DFT results

DFT (r2SCAN) predicts that an O atom (of a hydroxyl; neighbours In at 2.23 Å (which has 6 O), Zn at 2.29 Å (4 O), In at 2.34 Å (6 O); H at 0.981 Å; 0.98 Å from the defect) at interstitial H (charge -1; as a hydroxyl; nearest metals In at 2.6 Å, In at 2.7 Å, In at 2.7 Å, Zn at 2.8 Å and Ga at 2.9 Å) in amorphous In-Ga-Zn oxide (In:Ga:Zn = 5:1:6) (remark: such values missed their lab check; a learned potential made the glass; metals trap two of the electrons, and in HSE06 such forms are almost never as stable as charge +1; includes a lasting rearrangement of the glass) has a ¹⁷O C_Q of -4.67 MHz and a η<sub>Q</sub> of 0.35.
HSE06 on r2SCAN geometries predicts that an O atom (bonded to 2 In and 1 Ga; 3.28 Å from the defect) at interstitial H (charge +1; as a hydroxyl; nearest metals Ga at 2.3 Å, In at 2.6 Å, Ga at 2.6 Å, Zn at 2.7 Å and Ga at 2.9 Å) in amorphous InGaZnO<sub>4</sub> (remark: such values missed their lab check; a learned potential made the glass) has a ¹⁷O C_Q of 6.35 MHz.